DFT results

Ti2Se3 (P-31c) / r2SCAN / Bader volume averaged over Ti sites: 10.2 Å³ / Bader volume averaged over Se sites: 27.4 Å³
tetragonal CsCu4Se3 (#123) / r2SCAN / Bader volume averaged over Cs sites: 34.4 Å³ / Bader volume averaged over Cu sites: 13.8 Å³ / Bader volume averaged over Se sites: 26.5 Å³
monoclinic Cl3LiRbTl (#11) / r²SCAN+rVV10 / Bader volume averaged over Rb sites: 27.4 Å³ / Bader volume averaged over Li sites: 3.6 Å³ / Bader volume averaged over Tl sites: 32.9 Å³ / Bader volume averaged over Cl sites: 35.1 Å³
tetragonal C6H8FNO2 (#76) / r²SCAN+rVV10 / Bader volume averaged over C sites: 7.2 Å³ / Bader volume averaged over H sites: 5.7 Å³ / Bader volume averaged over O sites: 13.7 Å³ / Bader volume averaged over N sites: 14.9 Å³ / Bader volume averaged over F sites: 13.7 Å³
YFe4Sb2 (P42/mnm) / r2SCAN / Bader volume averaged over Y sites: 16.3 Å³ / Bader volume averaged over Fe sites: 13.5 Å³ / Bader volume averaged over Sb sites: 26.9 Å³
trigonal Br2ClN3Sr6 (#164) / r2SCAN / Bader volume averaged over Sr sites: 19.1 Å³ / Bader volume averaged over N sites: 23.0 Å³ / Bader volume averaged over Br sites: 36.3 Å³ / Bader volume averaged over Cl sites: 31.9 Å³
monoclinic (H3O)2GeF6·2H2O (#14) / r²SCAN+rVV10 / Bader volume averaged over Ge sites: 5.4 Å³ / Bader volume averaged over O sites: 18.9 Å³ / Bader volume averaged over H sites: 1.5 Å³ / Bader volume averaged over F sites: 14.7 Å³
tetragonal CaIrTi (#129) / r2SCAN / Bader volume averaged over Ca sites: 15.8 Å³ / Bader volume averaged over Ti sites: 11.0 Å³ / Bader volume averaged over Ir sites: 39.6 Å³
monoclinic BiCl5CuK (#15) / r²SCAN+rVV10 / Bader volume averaged over K sites: 22.3 Å³ / Bader volume averaged over Bi sites: 20.7 Å³ / Bader volume averaged over Cu sites: 15.0 Å³ / Bader volume averaged over Cl sites: 33.1 Å³
hexagonal CuSnTi (#186) / r2SCAN / Bader volume averaged over Ti sites: 12.1 Å³ / Bader volume averaged over Cu sites: 15.4 Å³ / Bader volume averaged over Sn sites: 22.9 Å³
monoclinic Al8GaRh2 (#12) / r2SCAN / Bader volume averaged over Rh sites: 33.0 Å³ / Bader volume averaged over Ga sites: 22.4 Å³ / Bader volume averaged over Al sites: 9.8 Å³
tetragonal Cr4VW3 (#123) / r2SCAN / Bader volume averaged over V sites: 11.2 Å³ / Bader volume averaged over W sites: 16.8 Å³ / Bader volume averaged over Cr sites: 11.5 Å³
PtAsTe4 (C2/m) / r²SCAN+rVV10 / Bader volume averaged over Pt sites: 21.2 Å³ / Bader volume averaged over As sites: 20.4 Å³ / Bader volume averaged over Te sites: 28.8 Å³
tetragonal CeFeRhSi2 (#119) / r2SCAN / Bader volume averaged over Ce sites: 19.1 Å³ / Bader volume averaged over Fe sites: 13.4 Å³ / Bader volume averaged over Rh sites: 19.2 Å³ / Bader volume averaged over Si sites: 15.2 Å³
rhombohedral O12PoTl6 (#148) / r2SCAN / Bader volume averaged over Tl sites: 15.9 Å³ / Bader volume averaged over Po sites: 12.0 Å³ / Bader volume averaged over O sites: 13.2 Å³
La7ReCl12 (R-3) / r²SCAN+rVV10 / Bader volume averaged over La sites: 23.7 Å³ / Bader volume averaged over Re sites: 35.9 Å³ / Bader volume averaged over Cl sites: 35.5 Å³
triclinic Co2Sc13 (#2) / r2SCAN / Bader volume averaged over Sc sites: 20.1 Å³ / Bader volume averaged over Co sites: 36.9 Å³
monoclinic AlCaSr (#12) / r2SCAN / Bader volume averaged over Sr sites: 27.3 Å³ / Bader volume averaged over Ca sites: 39.0 Å³ / Bader volume averaged over Al sites: 47.4 Å³
Ag2F7FeZn weberite / r²SCAN+U / Bader volume averaged over Ag sites: 19.6 Å³ / Bader volume averaged over Zn sites: 8.5 Å³ / Bader volume averaged over Fe sites: 7.1 Å³ / Bader volume averaged over F sites: 13.2 Å³
cubic CuGaNbRh (#216) / r2SCAN / Bader volume averaged over Nb sites: 13.4 Å³ / Bader volume averaged over Rh sites: 18.3 Å³ / Bader volume averaged over Cu sites: 12.6 Å³ / Bader volume averaged over Ga sites: 13.4 Å³
Y5Te7 (C2/m) / r²SCAN+rVV10 / Bader volume averaged over Y sites: 16.8 Å³ / Bader volume averaged over Te sites: 42.6 Å³
hexagonal Au2In3La3 (#189) / r2SCAN / Bader volume averaged over La sites: 23.4 Å³ / Bader volume averaged over Au sites: 29.1 Å³ / Bader volume averaged over In sites: 31.2 Å³
monoclinic HNdO11S3 (#14) / r2SCAN / Bader volume averaged over Nd sites: 16.0 Å³ / Bader volume averaged over H sites: 1.4 Å³ / Bader volume averaged over S sites: 3.6 Å³ / Bader volume averaged over O sites: 16.5 Å³
tetragonal BiLa4Se3 (#139) / r²SCAN+rVV10 / Bader volume averaged over La sites: 24.1 Å³ / Bader volume averaged over Bi sites: 42.6 Å³ / Bader volume averaged over Se sites: 34.4 Å³